{"compound": "Ag2CoSn", "space_group": "Pm", "method": "PBEsol", "average of the 12 shortest interatomic distances from the Co site [Å]": 2.828}